Computed values

crystal	symmetry	method	remark	volume [Å³ per atom]
rock-salt calcium selenide	Fm-3m, no. 225	PBEsol	-	25.4
Pt4S2Se5Te	P3m1, no. 156	HSE06+D3(BJ)	doubtful: it relaxed to a cell whose proportions differ from the given one's by over 8%	18.9